| compound | space group | system | theory | remark | result |
|---|---|---|---|---|---|
| TaFeAgO6 | P312 | - | DFT-r2SCAN | - | calculated E_gap 0.0 eV |
| Sc4Pt2CoNi | R-3m | at 8 GPa | DFT-r2SCAN | - | a 4.469 angstrom; length of lattice vector c 21.90 angstrom; density 9.043 g cm⁻³; avg. NN distance r_NN 2.725 angstrom; Co-site bond length averaged over the 8 nearest neighbours 2.731 angstrom |
| UFe2Ge2 | I4/mmm | uniaxial strain ε = +2% along [001] | optPBE-vdW | - | magnetic moment per atom 0.2 μ_B/atom |
| VWMoMn | P4_2/mmc | uniaxial strain ε = -1% along [001] | DFT-PBEsol | - | density of states within about 0.2 eV of the Fermi energy 0.475 states/eV per atom; E(ε) − E(0) 1.875 meV per atom; uniaxial stress (+ tensile, − compressive) -4.414 GPa |
| CO2 | Pbcn | at 1.5 GPa | HSE06+D3 | - | average electron effective mass 0.71 m0 |
| CdHg3BeTe5 | R3m | - | DFT-PBEsol | - | cell volume per atom 32 A^3/atom |
| Mn2FeAl2B2 | Cmmm | - | SevenNet-0 (machine-learned potential) | doubtful: it relaxed to a cell whose proportions differ from the given one's by over 8% | B_0 215 GPa |
| ordered Ga0.2Al0.8P0.8As0.2 | R3m | strained +1.2% in shear between [0001] and [11-20] | DFT-PBEsol | doubtful | average electron effective mass 0.33 m0 |
| NiAl2Se4 | C2/m | lattice fixed to that of NiCo2Se4 | DFT-r2SCAN | - | avg. NN distance r_NN 2.392 angstrom; Al-site bond length averaged over the 7 nearest neighbours 2.514 angstrom |
| W3Mo2Ru3 | Pm | - | DFT-r2SCAN | - | a 5.480 angstrom; unit-cell edge length b 4.419 angstrom; length of lattice vector c 5.489 angstrom; density 14.36 g cm⁻³; avg. NN distance r_NN 2.646 angstrom; ∠(a, c) of the conventional cell 114.4 deg |
| Mg3MoN3 | Cmcm | - | GAM | doubtful: it relaxed to a cell whose proportions differ from the given one's by over 8% | cell volume per atom 12 A^3/atom |
| Co3CuNi4 | P4/mmm | lattice fixed to that of Co3CuAl4 | DFT-r2SCAN | - | density of states within about 0.2 eV of the Fermi energy 1.034 states/eV per atom; spin polarization P close to the Fermi level -69.40 %; highest spin moment of any atom 2.091 μB |
| LaLuSi2 | Amm2 | - | DFT-r2SCAN | - | density 6.659 g cm⁻³; avg. NN distance r_NN 2.750 angstrom; a 3.878 angstrom; unit-cell edge length b 4.382 angstrom; length of lattice vector c 10.86 angstrom; La-site bond length averaged over the 7 nearest neighbours 3.100 angstrom |
| CdMnSe2 | R3m | - | PBE0 | not the ground state | calculated E_gap 2.1 eV |
| SnSeHBr | R3m | - | r²SCAN+D3(BJ) | - | density of states within about 0.2 eV of the Fermi energy 0.418 states/eV per atom; avg. Fermi velocity v_F 3.012 10⁵ m/s |
| TeSe3O8 | Pm | +1% uniaxial strain along [010] | vdW-DF3-opt2 | - | calculated E_gap 3.4 eV |